Simulation summary

Formula	Symmetry	Case	Theory	Remark	Result
Si(110) surface with all other sites capped by H	-	band of the wag of SiH2 bonded to two Si (one mode per cell) at the reacting site after the step Si2H6(g) → Si2H5* + H* (at two bonded surface atoms (bare Si and bare Si)), cell covering 1.3 square nanometres	PBEsol	the product may have lower forms	harmonic wavenumber 675 cm-1
OH-terminated α-cristobalite SiO<sub>2</sub>(101) with 4.9 single Si-OH groups per nm²	-	band of the antisymmetric C-H stretch of CH3 bonded to N (the lower in wavenumber of 2 such; 2 modes per cell) at the reacting site after the step O-H* + SiMe2(NMe2)2 → O-SiMe2(NMe2)* + HNMe2, cell covering 1.6 square nanometres	rev-vdW-DF2	such values missed their lab check in r2SCAN+rVV10; the product may have lower forms	harmonic wavenumber (intensity-weighted mean) 2958 cm-1
β-Si3N4(0001) with 6.0 NH2 and 6.0 NH per nm²	-	band of the C-H stretch of CH3 bonded to N (the 3rd highest in wavenumber of 3 such; 3 modes per cell) at the reacting site after the step N-H* + SiMe2(NMe2)2 → N-SiMe(NMe2)2* + CH4, 1.5 nm² cell	r2SCAN+rVV10	such values missed their lab check in r2SCAN+rVV10; the product may have lower forms	harmonic wavenumber (intensity-weighted mean) 2910 cm-1; anharmonic wavenumber (Morse estimate) 2783 cm-1; harmonic wavenumber with D in place of H 2100 cm-1
4H-SiC	P63mc	O on C's site next to O on C's site, 4H polytype, charge 0, C1 symmetry, local vibrational mode: the highest of 2, mainly a stretch of Si-O	RPBE at r2SCAN's lattice	may lie within the host's longitudinal optical band	harmonic wavenumber 979 cm-1
α-Al<sub>2</sub>O<sub>3</sub>	-	complex of a carbon dopant on an aluminum site and an oxygen vacancy, charge +1, C1 symmetry, local vibrational mode: the 2nd highest of 2, mainly a stretch of O-C	HSE06 at r2SCAN's lattice	its lab check passed, but had no case like this	harmonic wavenumber 1123 cm-1
hydroxylated monoclinic HfO2(-111), with 2.3 terminal OH and 2.3 bridging OH per nm²	-	band of the bend of CH bonded to two C (mixed with the C-C stretch of CH bonded to two C; the 5th highest in wavenumber of 9 such; one mode per cell) at the reacting site after the step OH* + aniline → NHPh* + H2O, 1.3 nm² cell	rev-vdW-DF2	such values missed their lab check in r2SCAN+rVV10; the product may have lower forms	harmonic wavenumber 1067 cm-1
wurtzite GaN	P6<sub>3</sub>mc	complex of a germanium dopant on a gallium site and interstitial hydrogen, charge 0, Cs symmetry, local vibrational mode: the 3rd highest of 3	RPBE at r2SCAN's lattice	-	harmonic wavenumber 1235 cm-1